{"formula": "cubic Cl₆KRb₂Sc", "sg": "Fm3̄m", "xc": "r2SCAN+rVV10", "remark": "without LO-TO splitting", "top optical phonon [cm-1]": 321}
{"formula": "monoclinic Bi₂LiO₆Sb", "sg": "P2₁/c", "xc": "r2SCAN", "remark": "without LO-TO splitting", "top optical phonon [cm-1]": 637}
{"formula": "thortveitite-type As₂Ca₂O₇", "xc": "r2SCAN", "remark": "without LO-TO splitting", "top optical phonon [cm-1]": 933}
{"formula": "monoclinic AsNaS₂", "sg": "C2/c", "xc": "r2SCAN+rVV10", "remark": "without LO-TO splitting", "top optical phonon [cm-1]": 368}
{"formula": "rhombohedral LuNbO₆Ti", "sg": "R3", "xc": "HSE06", "remark": "without LO-TO splitting", "top optical phonon [cm-1]": 890}
{"formula": "Cs2ZrS2Cl2", "sg": "I4/mmm", "xc": "r2SCAN", "remark": "without LO-TO splitting", "top optical phonon [cm-1]": 255}
{"formula": "monoclinic BeBiF₇Hg₂", "sg": "Pc", "xc": "HSE06", "remark": "without LO-TO splitting", "top optical phonon [cm-1]": 932}
{"formula": "trigonal ordered K₁.₅Na₀.₅PO₃F", "sg": "P3̄m1", "xc": "HSE06", "remark": "without LO-TO splitting", "top optical phonon [cm-1]": 1177}